## LaCdInGa₂ [I4̄m2]
DFT (r2SCAN) results
heat of formation: -0.51 eV per atom